1. bare Ge(100) in the p(2×2) buckled-dimer reconstruction, C atom (bonded to H and 2 C; one of 2 alike) of intact adsorbed thiophene, coverage 0.78 × 10¹⁴ cm⁻²: PBEsol ΔSCF on r²SCAN+rVV10 geometries (remark: its lab check passed, but had no case like this; less sure, as electrons probably drifted into a level that the hole pulls down) binding energy E_b of the carbon 1s level with respect to the vacuum level of the surface without adsorbates (calibrated to one measured line) 289.03 eV
2. clean (0001) surface of ruthenium, C atom (bonded to 3 H and B, and to Ru of the surface; one of 3 alike) of intact adsorbed BMe3, coverage 0.99 × 10¹⁴ cm⁻²: PBEsol ΔSCF on r²SCAN+rVV10 geometries (remark: its lab check passed, but had no case like this) E_B(C 1s) (E_F = 0, calibrated to one experimental line) 283.70 eV
3. a-HfO2 (6.7 OH/nm²), C atom (bonded to 2 F, and to O and Hf of the surface) of intact adsorbed CF2, coverage 0.84 × 10¹⁴ cm⁻²: PBEsol ΔSCF on r²SCAN+rVV10 geometries (remark: its lab check passed, but had no case like this; one small patch, and a learned potential made the glass; partly dissociated, with a bond stretched by over 18%; at best metastable, as a reacted form is lower; a bond of the surface opens) binding energy E_b of the carbon 1s level with respect to the vacuum level of the surface without adsorbates (calibrated to one measured line) 292.95 eV
4. clean (111) surface of copper, C atom (bonded to 2 H, N and C; one of 2 alike) of intact adsorbed HNEt2, coverage 1.14 × 10¹⁴ cm⁻²: RPBE ΔSCF on r²SCAN+rVV10 geometries (remark: its lab check passed, but had no case like this; the hole is probably overscreened in this small cell) E_B(C 1s) (E_F = 0, calibrated to one experimental line) 285.81 eV
5. (101) surface of α-cristobalite SiO2 bearing 2.4 trimethylsiloxy and 2.4 OH groups per square nanometer, C atom (in a molecule with no bond to the surface; bonded to 3 H and C) of intact adsorbed BuOH, coverage 0.61 × 10¹⁴ cm⁻²: PBEsol ΔSCF on r²SCAN+rVV10 geometries (remark: its lab check passed, but had no case like this; one of several forms of this termination) binding energy E_b of the carbon 1s level with respect to the vacuum level of the surface without adsorbates (calibrated to one measured line) 289.65 eV
6. β-Si3N4(0001) with 6.0 OH and 6.0 NH per nm², C atom (in C2H5Zn; bonded to 2 H, C and Zn) of the adsorbed product of the step O-H* + ZnEt2 → O-ZnEt* + C2H6, coverage 0.67 per nm²: PBEsol ΔSCF on r²SCAN+rVV10 geometries (remark: its lab check passed, but had no case like this; the surface is metastable, as it has a lower form; the product may have lower forms) binding energy E_b of the carbon 1s level with respect to the vacuum level of the surface without adsorbates (calibrated to one measured line) 289.80 eV
7. adsorbate-free (100) surface of Si0.5Ge0.5 with p(2×2)-ordered tilted dimers, C atom (bonded to 2 F and C, and to Si of the surface) of intact adsorbed hexafluorobutadiene, coverage 0.82 × 10¹⁴ cm⁻²: PBEsol ΔSCF on r²SCAN+rVV10 geometries (remark: its lab check passed, but had no case like this; one random arrangement of the alloy) binding energy E_b of the carbon 1s level with respect to the vacuum level of the surface without adsorbates (calibrated to one measured line) 293.41 eV
8. Pt(111) with a quarter monolayer of O adsorbed at fcc hollows in a (2×2) pattern, C atom (in C8H10O2Ru; bonded to 3 H and C; one of 2 alike) of the adsorbed product of the step Ru(dmbd)(CO)3 → Ru(dmbd)(CO)2* + CO* (dmbd = 2,3-dimethylbutadiene), coverage 0.94 × 10¹⁴ cm⁻²: r²SCAN ΔSCF on r²SCAN+rVV10 geometries (remark: its lab check passed, but had no case like this; the program warned about the relaxation's electronic state; the product may have lower forms) E_B(C 1s) (E_F = 0, calibrated to one experimental line) 284.44 eV
9. hydroxylated α-Al2O3(1-102), with 4.1 terminal OH and 4.1 bridging OH per nm², C atom (bonded to 2 C and N) of intact adsorbed aniline, coverage 0.82 per nm²: HSE06 ΔSCF on r²SCAN+rVV10 geometries binding energy E_b of the carbon 1s level with respect to the vacuum level of the surface without adsorbates (calibrated to one measured line) 290.96 eV
10. clean (10-10) surface of AlN, C atom (bonded to 2 F and C, and to N of the surface) of intact adsorbed hexafluorobutadiene, coverage 1.08 × 10¹⁴ cm⁻²: HSE06 ΔSCF on r²SCAN+rVV10 geometries (remark: its lab check passed, but had no case like this; at best metastable, as a reacted form is lower) binding energy E_b of the carbon 1s level with respect to the vacuum level of the surface without adsorbates (calibrated to one measured line) 295.10 eV
11. clean (110) surface of tungsten, C atom (in C8H21N2Si; bonded to 2 H, N and C; C-N 1.49 Å, C-C 1.51 Å) of reacted SiH2(NEt2)2 (split into C8H21N2Si (on W) and H (on W)), coverage 0.67 × 10¹⁴ cm⁻²: PBEsol ΔSCF on r²SCAN+rVV10 geometries (remark: its lab check passed, but had no case like this; other products may be lower) E_B(C 1s) (E_F = 0, calibrated to one experimental line) 285.88 eV
12. OH/H-terminated Si(100)-(2×1) (one of each per dimer, all OH on the same side of the dimer row), C atom (in a molecule with no bond to the surface; bonded to 3 H and N; one of 2 alike) of intact adsorbed 1,3-dimethylimidazol-2-ylidene, coverage 0.85 × 10¹⁴ cm⁻²: PBEsol ΔSCF on r²SCAN+rVV10 geometries (remark: the surface is metastable, as it has a lower form; at best metastable, as a reacted form is lower) binding energy E_b of the carbon 1s level with respect to the vacuum level of the surface without adsorbates (calibrated to one measured line) 291.42 eV
13. clean (110) surface of molybdenum, C atom (bonded to 3 H and C, and to Mo of the surface) of intact adsorbed Ta(NtBu)(NEt2)3, coverage 0.65 × 10¹⁴ cm⁻²: RPBE ΔSCF on r²SCAN+rVV10 geometries (remark: its lab check passed, but had no case like this) E_B(C 1s) (E_F = 0, calibrated to one experimental line) 284.58 eV
14. clean C54-TiSi2(001) slab, C atom (bonded to 2 Si and 3 Ti of the surface) of reacted CF (split into C (on Si and Ti) and F (on Ti)), coverage 0.64 × 10¹⁴ cm⁻²: RPBE ΔSCF on r²SCAN+rVV10 geometries (remark: its lab check passed, but had no case like this; the thin slab distorts; the surface is metastable, as it has a lower form; other products may be lower) E_B(C 1s) (E_F = 0, calibrated to one experimental line) 282.72 eV
15. clean (0001) surface of cobalt, C atom (in CO; bonded to O, and to 3 Co of the surface) of reacted COS (split into CO (on Co) and S (on Co)), coverage 1.19 × 10¹⁴ cm⁻²: RPBE ΔSCF on r²SCAN+rVV10 geometries (remark: its lab check passed, but had no case like this; other products may be lower) E_B(C 1s) (E_F = 0, calibrated to one experimental line) 285.13 eV
16. hydroxylated monoclinic ZrO2 (-111) facet with 4.5 μ-OH groups per nm², C atom (bonded to 2 H, C and P) of intact adsorbed BuPO3H2, coverage 0.75 × 10¹⁴ cm⁻²: PBEsol ΔSCF on r²SCAN+rVV10 geometries (remark: its lab check passed, but had no case like this; at best metastable, as a reacted form is lower) binding energy E_b of the carbon 1s level with respect to the vacuum level of the surface without adsorbates (calibrated to one measured line) 290.02 eV